DFT results

Crystal & System & Method & Remark & Defect transition level above the valence band of GaN for charge -1 → -2, without lattice relaxation after the transition [eV] & E$_{relax}$ after vertical transition (-1 → -2) [eV] & Defect transition level above the valence band of GaN for charge -2 → -1, without lattice relaxation after the transition [eV] & E$_{relax}$ after vertical transition (-2 → -1) [eV] & Configuration coordinate displacement ΔQ for the -1/-2 transition [amu^½ Å] \\
\hline
a Ga vacancy near the interface of Al2SiO5 on GaN(0001) & 0.8 Å into the GaN from interface 1, the Ga face, (0001), of GaN against Al2SiO5, at a site bonded to 3 N + 1 O & hybrid DFT (HSE06) & one site in one model; this method missed its lab check; includes rebonding & 2.65 & 0.78 & 1.29 & 0.58 & 5.6 \\